Calculated properties

Task: estimate the PBE0 result for the (100) surface of Y2ScInN4 (I4/mmm) (4.8 Å film).
Answer: ionization energy 4.12 eV

Q: What does DFT (PBE) give for the (110) surface of IrPtAl2 (P4/mmm) (4.1 Å film)?
A: The surface energy is 1.92 J/m2.